- SnGe2O6 (space group C222): DFT (r2SCAN) theoretical smallest direct gap 2.990 eV
- TiRuCoNi (space group F-43m): DFT-PBEsol theoretical band gap 0.0 eV